First-principles data

r2SCAN run on zirconium disilicide (No. 63), F bound to the Si vacancy, energetically preferred site on the silicon sublattice, fluorine adjacent to 2 Zr and 3 Si finished: vibrational energy ħω of F in the fixed host (lowest of three modes) = 22 meV, vibrational energy ħω of F in the fixed host (middle of three modes) = 34 meV, vibrational energy ħω of F in the fixed host (highest of three modes) = 36 meV